Relaxed structures from a DFT study of Ag on Zr's site in HfZrO4 (P-1)

They can include metastable forms and reference structures, such as a clean host or a free molecule. Learned potentials proposed many of the starting structures, and made any amorphous part.

A periodic cell (AgHf12O48Zr11, net moment 1 μB), relaxed in HSE06 with forces of up to 0.22 eV/Å left:
72
Lattice="-6.0065 5.1987 -5.2178 -6.0416 -5.2094 -5.2139 -3.3502 0.0228 10.493" pbc="T T T"
O -8.466 -0.851 -7.016
Ag -10.172 0.091 -6.967
Hf -7.356 -2.442 -6.266
Hf -7.357 2.785 -6.329
O -9.118 1.748 -6.007
O -10.928 -1.184 -5.37
O -6.282 -3.943 -5.066
O -6.254 1.242 -5.108
O -11.51 1.413 -4.9
O -8.121 3.448 -4.452
O -8.101 -1.75 -4.404
Hf -9.837 -2.798 -4.115
Hf -9.855 2.349 -4.097
Zr -12.037 -0.181 -3.69
Zr -6.934 -0.237 -3.671
O -8.632 0.87 -3.379
O -5.397 3.75 -2.788
O -5.356 -1.391 -2.698
O -10.483 -1.348 -2.711
O -5.812 1.294 -2.474
O -5.776 -3.955 -2.423
O -10.922 1.326 -2.397
O -12.791 -0.887 -1.771
O -7.655 -0.913 -1.789
O -2.517 -0.883 -1.81
O -7.678 4.291 -1.824
Zr -14.491 0.204 -1.459
Zr -9.334 0.214 -1.48
Zr -4.237 0.212 -1.504
Hf -6.439 2.838 -1.082
Hf -6.441 -2.43 -1.02
O -8.191 -3.502 -0.757
O -8.158 1.722 -0.761
O -3.058 1.741 -0.807
O -10.033 -1.277 -0.081
O -4.915 -1.231 -0.087
O -5.359 1.307 0.141
O -10.474 1.264 0.181
O -7.268 -1.676 0.819
O -7.183 3.502 0.808
O -12.352 -1.713 0.855
Hf -8.933 -2.836 1.125
Hf -8.897 2.4 1.121
Zr -0.929 -0.266 1.516
Zr -11.092 -0.241 1.538
Zr -6.033 -0.213 1.546
O -2.615 0.889 1.816
O -7.773 -4.318 1.876
O -12.831 0.9 1.852
O -7.736 0.896 1.862
O -4.477 -1.352 2.522
O -9.566 3.859 2.527
O -9.598 -1.357 2.551
O -10.074 -3.865 2.801
O -10.043 1.342 2.771
O -4.921 1.35 2.758
O -6.78 -0.897 3.448
Zr -3.352 0.223 3.72
Zr -8.478 0.222 3.752
Hf -5.584 -2.388 4.183
Hf -5.568 2.827 4.158
O -7.298 -3.496 4.515
O -7.28 1.723 4.456
O -4.018 -1.267 5.135
O -9.145 3.932 5.131
O -9.128 -1.279 5.175
O -4.473 1.275 5.38
O -6.33 -1.729 6.081
Hf -8.03 2.364 6.341
Hf -8.067 -2.782 6.381
Zr -5.136 -0.213 6.787
O -6.855 0.874 7.075

A periodic cell (AgHf12O48Zr11, charge -1), relaxed in HSE06 with forces of up to 0.17 eV/Å left:
72
Lattice="-6.0065 5.1987 -5.2178 -6.0416 -5.2094 -5.2139 -3.3502 0.0228 10.493" pbc="T T T"
O -8.463 -0.784 -6.92
Hf -7.342 -2.411 -6.281
Hf -7.289 2.854 -6.302
Ag -9.964 0.162 -6.069
O -9.073 1.888 -6.056
O -10.953 -1.377 -5.282
O -6.273 -3.943 -5.147
O -11.338 1.232 -5.05
O -6.262 1.267 -5.097
O -8.111 -1.752 -4.383
O -8.064 3.492 -4.401
Hf -9.823 -2.867 -4.089
Hf -9.764 2.448 -4.085
Zr -6.896 -0.241 -3.675
Zr -12.072 -0.257 -3.64
O -8.624 0.871 -3.412
O -5.446 3.716 -2.764
O -10.471 -1.358 -2.69
O -5.294 -1.335 -2.694
O -6.001 -3.761 -2.593
O -5.817 1.267 -2.458
O -10.929 1.346 -2.45
O -7.647 -0.903 -1.788
O -2.472 -0.835 -1.793
O -7.654 4.323 -1.756
O -12.771 -0.861 -1.743
Zr -9.369 0.209 -1.485
Zr -4.227 0.202 -1.493
Zr -14.499 0.251 -1.47
Hf -6.445 -2.427 -1.108
Hf -6.452 2.807 -1.109
O -8.205 -3.468 -0.767
O -8.182 1.718 -0.787
O -3.05 1.749 -0.801
O -10.035 -1.262 -0.076
O -4.901 -1.286 -0.083
O -5.355 1.243 0.146
O -10.491 1.278 0.151
O -7.202 -1.758 0.846
O -7.196 3.458 0.838
O -12.336 -1.763 0.886
Hf -8.95 -2.79 1.127
Hf -8.928 2.386 1.114
Zr -6.042 -0.23 1.542
Zr -11.253 -0.158 1.586
Zr -0.811 -0.191 1.589
O -12.881 0.885 1.709
O -7.754 -4.329 1.828
O -2.64 0.83 1.821
O -7.76 0.86 1.827
O -4.46 -1.337 2.532
O -9.545 3.882 2.526
O -9.613 -1.334 2.563
O -10.061 -3.837 2.759
O -4.934 1.349 2.769
O -10.042 1.39 2.775
O -6.763 -0.852 3.457
Zr -8.496 0.224 3.744
Zr -3.337 0.228 3.734
Hf -5.592 -2.378 4.18
Hf -5.564 2.815 4.191
O -7.334 -3.412 4.411
O -7.3 1.743 4.444
O -4.005 -1.26 5.139
O -9.084 3.97 5.144
O -9.144 -1.244 5.181
O -4.475 1.282 5.375
O -6.319 -1.708 6.074
Hf -8.055 -2.838 6.398
Hf -8.042 2.393 6.373
Zr -5.141 -0.206 6.78
O -6.854 0.886 7.086

A periodic cell (AgHf12O48Zr11, charge -2, net moment 1 μB), relaxed in HSE06 with forces of up to 0.14 eV/Å left:
72
Lattice="-6.0065 5.1987 -5.2178 -6.0416 -5.2094 -5.2139 -3.3502 0.0228 10.493" pbc="T T T"
O -8.395 -0.869 -7.011
Hf -7.336 -2.408 -6.294
Ag -10.035 0.133 -6.265
Hf -7.324 2.847 -6.284
O -9.07 1.944 -6.03
O -11.006 -1.411 -5.2
O -6.26 -3.959 -5.143
O -6.259 1.259 -5.09
O -11.437 1.303 -5
O -8.102 -1.758 -4.383
O -8.051 3.491 -4.364
Hf -9.834 -2.842 -4.095
Hf -9.774 2.412 -4.12
Zr -12.054 -0.238 -3.661
Zr -6.9 -0.249 -3.668
O -8.624 0.859 -3.405
O -10.461 -1.353 -2.666
O -5.288 -1.34 -2.692
O -5.438 3.72 -2.749
O -5.988 -3.763 -2.594
O -5.819 1.274 -2.453
O -10.924 1.333 -2.436
O -7.638 -0.899 -1.78
O -2.462 -0.799 -1.782
O -12.771 -0.856 -1.743
O -7.644 4.339 -1.739
Zr -14.499 0.242 -1.472
Zr -9.361 0.209 -1.477
Zr -4.231 0.208 -1.488
Hf -6.425 -2.444 -1.087
Hf -6.449 2.817 -1.074
O -8.213 -3.456 -0.778
O -8.176 1.719 -0.774
O -3.058 1.757 -0.8
O -10.041 -1.26 -0.067
O -4.896 -1.268 -0.084
O -5.362 1.229 0.147
O -10.484 1.283 0.152
O -7.213 -1.732 0.842
O -12.341 -1.773 0.871
O -7.246 3.485 0.85
Hf -8.936 -2.794 1.126
Hf -8.935 2.388 1.127
Zr -6.035 -0.232 1.543
Zr -11.233 -0.188 1.588
Zr -0.815 -0.196 1.587
O -12.869 0.873 1.674
O -7.77 -4.333 1.832
O -2.641 0.83 1.818
O -7.749 0.875 1.836
O -9.517 -1.343 2.546
O -4.46 -1.348 2.526
O -9.559 3.884 2.53
O -10.071 -3.836 2.757
O -10.042 1.383 2.784
O -4.934 1.356 2.764
O -6.743 -0.84 3.471
Zr -8.494 0.22 3.743
Zr -3.336 0.231 3.726
Hf -5.583 -2.384 4.177
Hf -5.566 2.82 4.187
O -7.338 -3.402 4.397
O -7.302 1.746 4.442
O -4.01 -1.255 5.136
O -9.137 -1.25 5.183
O -9.081 3.964 5.153
O -4.476 1.282 5.372
O -6.311 -1.716 6.082
Hf -8.051 -2.843 6.394
Hf -8.05 2.396 6.374
Zr -5.142 -0.202 6.782
O -6.862 0.882 7.077

A periodic cell (AgHf12O48Zr11, charge -3), relaxed in HSE06 with forces of up to 0.19 eV/Å left:
72
Lattice="-6.0065 5.1987 -5.2178 -6.0416 -5.2094 -5.2139 -3.3502 0.0228 10.493" pbc="T T T"
O -8.317 -0.917 -7.062
Ag -10.279 0.142 -6.669
Hf -7.337 -2.404 -6.306
Hf -7.367 2.827 -6.273
O -9.058 1.917 -5.976
O -6.247 -3.98 -5.154
O -11.025 -1.412 -5.134
O -6.258 1.247 -5.087
O -11.526 1.394 -4.902
O -8.088 -1.768 -4.378
O -8.061 3.5 -4.358
Hf -9.844 -2.807 -4.097
Hf -9.786 2.367 -4.142
Zr -6.905 -0.253 -3.659
Zr -12.035 -0.213 -3.665
O -8.617 0.855 -3.38
O -5.476 3.696 -2.779
O -5.278 -1.337 -2.699
O -6.033 -3.731 -2.635
O -10.444 -1.343 -2.639
O -10.917 1.317 -2.407
O -5.817 1.277 -2.448
O -7.629 -0.895 -1.769
O -2.476 -0.807 -1.793
O -12.777 -0.856 -1.746
O -7.643 4.36 -1.738
Zr -14.507 0.236 -1.486
Zr -9.351 0.215 -1.461
Zr -4.239 0.217 -1.491
Hf -6.414 -2.446 -1.076
Hf -6.442 2.841 -1.049
O -8.216 -3.446 -0.787
O -8.159 1.729 -0.763
O -3.063 1.759 -0.797
O -10.051 -1.256 -0.055
O -4.889 -1.254 -0.092
O -5.367 1.235 0.144
O -10.466 1.297 0.154
O -7.235 -1.687 0.824
O -7.277 3.525 0.84
O -12.356 -1.771 0.86
Hf -8.93 -2.794 1.125
Hf -8.934 2.399 1.132
Zr -6.025 -0.229 1.542
Zr -11.22 -0.207 1.602
Zr -0.845 -0.2 1.56
O -12.857 0.888 1.582
O -7.788 -4.335 1.827
O -2.66 0.824 1.805
O -7.731 0.903 1.842
O -4.466 -1.357 2.519
O -9.425 -1.346 2.533
O -9.57 3.891 2.518
O -10.087 -3.835 2.749
O -10.04 1.381 2.784
O -4.939 1.372 2.757
O -6.729 -0.824 3.472
Zr -8.493 0.219 3.731
Zr -3.343 0.239 3.714
Hf -5.577 -2.382 4.166
Hf -5.567 2.831 4.182
O -7.35 -3.378 4.36
O -7.3 1.746 4.437
O -4.014 -1.246 5.126
O -9.09 3.952 5.141
O -9.133 -1.25 5.182
O -4.479 1.288 5.365
O -6.317 -1.707 6.066
Hf -8.064 -2.825 6.363
Hf -8.057 2.384 6.359
Zr -5.139 -0.198 6.775
O -6.86 0.887 7.071

A periodic cell (AgHf12O48Zr11, charge -1, net moment 2 μB), relaxed in HSE06 with forces of up to 0.20 eV/Å left:
72
Lattice="-6.0065 5.1987 -5.2178 -6.0416 -5.2094 -5.2139 -3.3502 0.0228 10.493" pbc="T T T"
O -8.385 -0.87 -7.036
Ag -10.19 0.125 -6.881
Hf -7.347 -2.424 -6.285
Hf -7.378 2.798 -6.296
O -9.107 1.753 -6.001
O -10.953 -1.268 -5.257
O -6.273 -3.957 -5.113
O -6.255 1.25 -5.099
O -11.508 1.389 -4.93
O -8.093 -1.754 -4.389
O -8.102 3.459 -4.412
Hf -9.851 -2.788 -4.112
Hf -9.841 2.356 -4.118
Zr -12.033 -0.191 -3.678
Zr -6.925 -0.23 -3.672
O -8.633 0.866 -3.379
O -10.468 -1.341 -2.672
O -5.324 -1.336 -2.706
O -5.359 3.806 -2.737
O -5.9 -3.828 -2.538
O -5.815 1.337 -2.471
O -10.924 1.331 -2.409
O -12.788 -0.869 -1.754
O -7.639 -0.887 -1.779
O -2.515 -0.857 -1.798
O -7.654 4.326 -1.794
Zr -14.503 0.217 -1.466
Zr -9.338 0.225 -1.47
Zr -4.245 0.228 -1.498
Hf -6.434 -2.427 -1.054
Hf -6.434 2.855 -1.049
O -8.207 -3.471 -0.777
O -8.16 1.738 -0.759
O -3.063 1.762 -0.808
O -10.035 -1.263 -0.072
O -4.901 -1.241 -0.095
O -5.367 1.282 0.143
O -10.476 1.282 0.173
O -7.247 -1.686 0.825
O -7.22 3.511 0.834
O -12.349 -1.724 0.862
Hf -8.927 -2.815 1.122
Hf -8.913 2.407 1.13
Zr -6.032 -0.217 1.541
Zr -0.901 -0.217 1.535
Zr -11.116 -0.226 1.556
O -12.83 0.914 1.767
O -2.641 0.864 1.802
O -7.78 -4.324 1.859
O -7.737 0.901 1.857
O -9.53 -1.344 2.536
O -4.473 -1.348 2.521
O -9.578 3.872 2.536
O -10.081 -3.849 2.776
O -10.043 1.362 2.779
O -4.929 1.362 2.758
O -6.76 -0.862 3.459
Zr -8.481 0.229 3.75
Zr -3.35 0.233 3.717
Hf -5.584 -2.379 4.179
Hf -5.565 2.835 4.171
O -7.316 -3.454 4.467
O -7.288 1.742 4.461
O -4.016 -1.253 5.135
O -9.134 -1.261 5.172
O -9.132 3.942 5.154
O -4.476 1.284 5.374
O -6.329 -1.713 6.077
Hf -8.08 -2.788 6.375
Hf -8.041 2.393 6.354
Zr -5.141 -0.204 6.784
O -6.858 0.891 7.076

A periodic cell (AgHf12O48Zr11, charge +1), relaxed in DD-RSH-CAM with forces of up to 0.49 eV/Å left:
72
Lattice="-6.0065 5.1987 -5.2178 -6.0416 -5.2094 -5.2139 -3.3502 0.0228 10.493" pbc="T T T"
O -8.554 -0.904 -7.027
O -9.191 1.645 -6.988
Hf -7.386 -2.436 -6.277
Ag -9.985 0.092 -6.139
O -10.935 -1.357 -5.258
O -6.269 -3.932 -5.142
O -11.201 1.262 -5.053
O -6.265 1.272 -5.095
O -8.174 3.348 -4.573
O -8.131 -1.728 -4.41
Hf -9.82 -2.865 -4.066
Hf -4.799 -2.762 -4.098
Hf -9.864 2.494 -3.939
Zr -6.951 -0.21 -3.674
Zr -12.057 -0.252 -3.614
O -8.665 0.893 -3.425
O -5.485 3.743 -2.785
O -10.496 -1.35 -2.667
O -5.348 -1.304 -2.692
O -5.951 -3.793 -2.634
O -5.805 1.281 -2.454
O -10.933 1.356 -2.38
O -7.737 4.225 -1.867
O -12.829 -0.952 -1.815
O -7.683 -0.932 -1.819
O -2.51 -0.898 -1.844
Zr -9.357 0.206 -1.472
Zr -4.226 0.208 -1.483
Zr -14.475 0.252 -1.446
Hf -6.441 -2.42 -1.121
Hf -6.465 2.814 -1.118
O -8.156 1.686 -0.751
O -8.122 -3.559 -0.711
O -3.03 1.686 -0.731
O -10.035 -1.271 -0.062
O -4.882 -1.32 -0.077
O -10.457 1.264 0.212
O -5.346 1.25 0.162
O -7.215 -1.703 0.77
O -12.407 -1.593 0.833
O -7.224 3.553 0.76
Hf -8.9 -2.815 1.131
Hf -8.891 2.399 1.119
Zr -6.067 -0.215 1.544
Zr -11.104 -0.23 1.588
Zr -0.873 -0.208 1.563
O -2.634 0.831 1.853
O -7.693 0.928 1.892
O -7.655 -4.219 1.955
O -12.573 1.317 2.136
O -9.623 -1.323 2.533
O -9.556 3.891 2.525
O -4.507 -1.319 2.577
O -10.011 -3.837 2.785
O -4.91 1.344 2.803
O -9.958 1.366 2.797
O -6.846 -0.981 3.394
Zr -8.45 0.234 3.779
Zr -3.34 0.227 3.758
Hf -10.594 2.888 4.117
Hf -5.564 2.823 4.199
Hf -5.623 -2.376 4.261
O -7.248 1.689 4.534
O -7.203 -3.632 4.718
O -9.145 3.968 5.126
O -9.168 -1.27 5.176
O -4.046 -1.271 5.155
O -4.437 1.303 5.403
O -6.424 -1.568 6.014
Hf -8.042 2.401 6.394
Zr -5.159 -0.18 6.788
O -6.802 0.991 7.168

A periodic cell (AgHf12O48Zr11, net moment 1 μB), relaxed in DD-RSH-CAM with forces of up to 0.16 eV/Å left:
72
Lattice="-6.0065 5.1987 -5.2178 -6.0416 -5.2094 -5.2139 -3.3502 0.0228 10.493" pbc="T T T"
O -8.461 -0.871 -7.018
Ag -10.189 0.041 -6.971
Hf -7.352 -2.439 -6.265
O -9.073 1.907 -5.962
O -10.957 -1.196 -5.425
O -6.269 -3.94 -5.059
O -6.239 1.247 -5.096
O -11.465 1.416 -4.886
O -8.156 3.479 -4.514
O -8.113 -1.738 -4.42
Hf -9.836 -2.806 -4.12
Hf -9.871 2.379 -4.028
Zr -12.046 -0.19 -3.709
Zr -6.933 -0.247 -3.658
O -8.617 0.889 -3.365
O -5.56 3.645 -2.863
O -5.358 -1.418 -2.689
O -10.5 -1.339 -2.744
O -5.791 -3.98 -2.424
O -5.788 1.223 -2.448
O -10.903 1.331 -2.374
O -12.801 -0.905 -1.812
O -7.673 -0.945 -1.812
O -2.492 -0.883 -1.841
O -7.728 4.265 -1.848
Zr -14.468 0.231 -1.47
Zr -9.336 0.199 -1.476
Zr -4.219 0.194 -1.488
Hf -6.464 2.814 -1.113
Hf -6.434 -2.444 -1.022
O -3.04 1.717 -0.787
O -8.17 -3.526 -0.732
O -8.157 1.69 -0.749
O -10.056 -1.284 -0.094
O -4.925 -1.233 -0.082
O -5.349 1.308 0.15
O -10.463 1.261 0.203
O -12.385 -1.683 0.84
O -7.272 -1.66 0.796
O -7.199 3.526 0.768
Hf -8.927 -2.823 1.124
Hf -8.887 2.394 1.11
Zr -0.955 -0.27 1.508
Zr -6.044 -0.206 1.541
Zr -11.112 -0.24 1.556
O -2.625 0.904 1.841
O -7.739 -4.28 1.893
O -7.721 0.911 1.878
O -12.794 0.948 1.955
O -9.6 -1.343 2.537
O -4.497 -1.339 2.528
O -9.553 3.871 2.5
O -10.045 -3.858 2.799
O -10.014 1.353 2.787
O -4.921 1.355 2.771
O -6.795 -0.918 3.432
Zr -3.354 0.235 3.726
Zr -8.47 0.211 3.757
Hf -10.601 2.866 4.131
Hf -5.593 -2.387 4.202
Hf -5.584 2.832 4.154
O -7.272 1.705 4.465
O -7.272 -3.531 4.557
O -4.036 -1.267 5.131
O -9.133 3.956 5.097
O -9.134 -1.283 5.18
O -4.461 1.285 5.387
O -6.348 -1.713 6.069
Hf -8.03 2.34 6.347
Hf -8.069 -2.807 6.405
Zr -5.139 -0.211 6.779
O -6.834 0.891 7.098

A periodic cell (AgHf12O48Zr11, charge -1), relaxed in DD-RSH-CAM with forces of up to 0.16 eV/Å left:
72
Lattice="-6.0065 5.1987 -5.2178 -6.0416 -5.2094 -5.2139 -3.3502 0.0228 10.493" pbc="T T T"
O -8.494 -0.802 -6.93
Hf -7.351 -2.406 -6.277
Hf -7.294 2.852 -6.306
Ag -9.947 0.148 -6.043
O -9.05 1.853 -6.024
O -10.959 -1.383 -5.295
O -6.259 -3.941 -5.143
O -6.248 1.27 -5.087
O -11.309 1.219 -5.047
O -8.12 -1.736 -4.398
O -8.076 3.516 -4.426
Hf -9.82 -2.862 -4.089
Hf -9.754 2.447 -4.081
Zr -6.903 -0.24 -3.676
Zr -12.076 -0.259 -3.636
O -8.608 0.891 -3.39
O -5.476 3.707 -2.783
O -10.488 -1.355 -2.698
O -5.311 -1.331 -2.703
O -5.99 -3.766 -2.595
O -10.914 1.347 -2.438
O -5.803 1.261 -2.449
O -12.788 -0.884 -1.765
O -7.659 -0.921 -1.808
O -2.49 -0.863 -1.819
O -7.674 4.305 -1.778
Zr -9.366 0.21 -1.488
Zr -4.222 0.197 -1.496
Zr -14.495 0.254 -1.474
Hf -6.45 -2.428 -1.116
Hf -6.461 2.805 -1.116
O -8.17 1.696 -0.763
O -3.037 1.72 -0.776
O -8.188 -3.492 -0.745
O -10.044 -1.264 -0.086
O -4.908 -1.298 -0.092
O -5.342 1.239 0.154
O -10.479 1.28 0.162
O -7.216 -1.734 0.82
O -7.209 3.482 0.812
O -12.35 -1.737 0.868
Hf -8.947 -2.789 1.128
Hf -8.924 2.387 1.116
Zr -6.048 -0.232 1.542
Zr -11.26 -0.153 1.596
Zr -0.824 -0.186 1.586
O -12.853 0.928 1.731
O -7.736 -4.307 1.848
O -7.743 0.883 1.848
O -2.631 0.852 1.845
O -4.473 -1.334 2.519
O -9.563 3.885 2.517
O -9.625 -1.332 2.559
O -10.048 -3.836 2.769
O -4.921 1.35 2.777
O -10.023 1.387 2.784
O -6.78 -0.876 3.431
Zr -8.488 0.227 3.746
Zr -3.337 0.232 3.735
Hf -5.596 -2.377 4.179
Hf -5.566 2.816 4.191
O -7.321 -3.433 4.431
O -7.284 1.723 4.467
O -4.018 -1.26 5.13
O -9.097 3.97 5.129
O -9.161 -1.242 5.17
O -4.463 1.287 5.384
O -6.333 -1.679 6.047
Hf -8.051 -2.832 6.397
Hf -8.038 2.391 6.374
Zr -5.147 -0.203 6.779
O -6.839 0.909 7.109

A periodic cell (AgHf12O48Zr11, charge -2, net moment 1 μB), relaxed in DD-RSH-CAM with forces of up to 0.20 eV/Å left:
72
Lattice="-6.0065 5.1987 -5.2178 -6.0416 -5.2094 -5.2139 -3.3502 0.0228 10.493" pbc="T T T"
O -8.418 -0.896 -7.032
Hf -7.341 -2.406 -6.296
Ag -10.036 0.127 -6.27
Hf -7.328 2.851 -6.283
O -9.048 1.915 -5.997
O -11.015 -1.415 -5.207
O -6.248 -3.955 -5.136
O -6.246 1.26 -5.08
O -11.416 1.303 -4.989
O -8.118 -1.734 -4.406
O -8.063 3.52 -4.387
Hf -9.835 -2.841 -4.097
Hf -9.769 2.418 -4.116
Zr -6.905 -0.25 -3.668
Zr -12.061 -0.24 -3.664
O -8.608 0.881 -3.383
O -5.464 3.713 -2.764
O -10.477 -1.348 -2.675
O -5.304 -1.335 -2.702
O -5.976 -3.766 -2.591
O -10.907 1.33 -2.426
O -5.805 1.272 -2.445
O -12.788 -0.88 -1.769
O -7.653 -0.923 -1.804
O -2.481 -0.826 -1.808
O -7.663 4.316 -1.763
Zr -14.494 0.243 -1.472
Zr -9.355 0.209 -1.476
Zr -4.228 0.207 -1.489
Hf -6.427 -2.448 -1.088
Hf -6.454 2.818 -1.071
O -8.198 -3.481 -0.754
O -8.162 1.695 -0.75
O -3.044 1.731 -0.776
O -10.053 -1.263 -0.078
O -4.905 -1.273 -0.097
O -5.349 1.227 0.157
O -10.471 1.285 0.162
O -12.357 -1.748 0.847
O -7.225 -1.709 0.816
O -7.263 3.509 0.826
Hf -8.93 -2.793 1.128
Hf -8.93 2.388 1.128
Zr -6.04 -0.235 1.54
Zr -11.237 -0.19 1.593
Zr -0.824 -0.189 1.588
O -12.843 0.906 1.702
O -2.63 0.858 1.844
O -7.752 -4.31 1.855
O -7.731 0.898 1.86
O -9.528 -1.34 2.538
O -4.475 -1.342 2.518
O -9.575 3.887 2.52
O -10.055 -3.84 2.767
O -10.024 1.381 2.795
O -4.918 1.353 2.774
O -6.758 -0.865 3.446
Zr -8.487 0.219 3.741
Zr -3.331 0.232 3.729
Hf -5.586 -2.383 4.177
Hf -5.571 2.821 4.186
O -7.322 -3.426 4.42
O -7.288 1.721 4.466
O -4.022 -1.257 5.128
O -9.092 3.964 5.144
O -9.152 -1.251 5.173
O -4.464 1.286 5.383
O -6.326 -1.69 6.058
Hf -8.046 -2.843 6.395
Hf -8.046 2.395 6.373
Zr -5.148 -0.201 6.782
O -6.846 0.908 7.1

A periodic cell (AgHf12O48Zr11, charge -3), relaxed in DD-RSH-CAM with forces of up to 0.10 eV/Å left:
72
Lattice="-6.0065 5.1987 -5.2178 -6.0416 -5.2094 -5.2139 -3.3502 0.0228 10.493" pbc="T T T"
O -8.335 -0.961 -7.1
Ag -10.274 0.131 -6.665
Hf -7.344 -2.407 -6.301
Hf -7.371 2.829 -6.271
O -9.037 1.896 -5.948
O -6.232 -3.979 -5.147
O -11.044 -1.425 -5.132
O -6.244 1.25 -5.078
O -11.514 1.399 -4.894
O -8.103 -1.746 -4.396
O -8.076 3.537 -4.381
Hf -9.844 -2.806 -4.101
Hf -9.78 2.37 -4.146
Zr -6.912 -0.251 -3.663
Zr -12.04 -0.211 -3.673
O -8.602 0.879 -3.356
O -5.502 3.689 -2.79
O -5.295 -1.331 -2.708
O -6.017 -3.734 -2.631
O -10.461 -1.338 -2.644
O -10.901 1.317 -2.396
O -5.802 1.27 -2.438
O -12.791 -0.877 -1.775
O -7.643 -0.916 -1.794
O -2.493 -0.833 -1.819
O -7.659 4.34 -1.756
Zr -14.501 0.234 -1.483
Zr -9.345 0.215 -1.462
Zr -4.232 0.214 -1.492
Hf -6.419 -2.448 -1.075
Hf -6.451 2.837 -1.05
O -8.203 -3.467 -0.766
O -3.05 1.731 -0.773
O -8.144 1.705 -0.74
O -10.061 -1.258 -0.063
O -4.901 -1.257 -0.104
O -5.354 1.23 0.154
O -10.451 1.299 0.16
O -12.372 -1.743 0.832
O -7.245 -1.666 0.801
O -7.296 3.549 0.817
Hf -8.92 -2.794 1.126
Hf -8.929 2.4 1.133
Zr -6.032 -0.23 1.538
Zr -11.227 -0.206 1.6
Zr -0.855 -0.195 1.563
O -12.827 0.926 1.613
O -2.648 0.852 1.834
O -7.773 -4.315 1.851
O -7.717 0.923 1.864
O -4.479 -1.351 2.511
O -9.433 -1.341 2.523
O -9.586 3.894 2.508
O -10.07 -3.837 2.759
O -10.022 1.376 2.792
O -4.923 1.369 2.768
O -6.744 -0.848 3.445
Zr -8.486 0.218 3.734
Zr -3.336 0.239 3.72
Hf -5.582 -2.379 4.167
Hf -5.573 2.831 4.182
O -7.337 -3.4 4.381
O -7.285 1.722 4.459
O -4.028 -1.245 5.118
O -9.101 3.951 5.13
O -9.148 -1.254 5.172
O -4.467 1.294 5.376
O -6.331 -1.679 6.043
Hf -8.056 -2.823 6.363
Hf -8.054 2.385 6.358
Zr -5.147 -0.196 6.775
O -6.845 0.913 7.094

A periodic cell (AgHf12O48Zr11, charge -1, net moment 2 μB), relaxed in DD-RSH-CAM with forces of up to 0.13 eV/Å left:
72
Lattice="-6.0065 5.1987 -5.2178 -6.0416 -5.2094 -5.2139 -3.3502 0.0228 10.493" pbc="T T T"
O -8.412 -0.899 -7.068
Ag -10.173 0.141 -6.887
Hf -7.356 -2.425 -6.286
Hf -7.379 2.799 -6.303
O -9.093 1.729 -5.985
O -10.973 -1.29 -5.247
O -6.264 -3.95 -5.109
O -6.24 1.257 -5.086
O -11.503 1.397 -4.918
O -8.105 -1.733 -4.412
O -8.113 3.481 -4.439
Hf -9.847 -2.787 -4.109
Hf -9.839 2.358 -4.117
Zr -12.034 -0.197 -3.68
Zr -6.935 -0.226 -3.674
O -8.619 0.891 -3.357
O -10.481 -1.34 -2.674
O -5.341 -1.325 -2.719
O -5.375 3.813 -2.748
O -5.884 -3.819 -2.543
O -5.798 1.334 -2.461
O -10.909 1.331 -2.398
O -12.803 -0.897 -1.78
O -7.656 -0.908 -1.803
O -2.532 -0.884 -1.824
O -7.669 4.308 -1.814
Zr -14.494 0.216 -1.468
Zr -9.334 0.227 -1.472
Zr -4.239 0.227 -1.502
Hf -6.438 -2.43 -1.059
Hf -6.436 2.858 -1.051
O -8.192 -3.495 -0.755
O -3.049 1.733 -0.781
O -8.147 1.715 -0.735
O -10.043 -1.265 -0.076
O -4.915 -1.244 -0.108
O -10.465 1.279 0.184
O -5.355 1.278 0.152
O -12.359 -1.695 0.839
O -7.259 -1.666 0.8
O -7.245 3.537 0.808
Hf -8.918 -2.822 1.124
Hf -8.911 2.406 1.131
Zr -6.038 -0.22 1.54
Zr -0.905 -0.215 1.538
Zr -11.107 -0.236 1.558
O -12.805 0.947 1.798
O -2.625 0.884 1.828
O -7.759 -4.301 1.884
O -7.72 0.922 1.88
O -9.539 -1.345 2.526
O -4.489 -1.347 2.51
O -9.592 3.875 2.526
O -10.064 -3.854 2.788
O -10.025 1.353 2.789
O -4.917 1.359 2.769
O -6.779 -0.888 3.435
Zr -3.347 0.234 3.718
Zr -8.471 0.233 3.753
Hf -5.591 -2.38 4.18
Hf -5.569 2.833 4.172
O -7.302 -3.481 4.498
O -7.274 1.721 4.487
O -4.034 -1.256 5.125
O -9.145 3.941 5.141
O -9.148 -1.265 5.162
O -4.463 1.286 5.385
O -6.347 -1.691 6.055
Hf -8.087 -2.775 6.374
Hf -8.035 2.4 6.362
Zr -5.149 -0.203 6.784
O -6.84 0.919 7.101
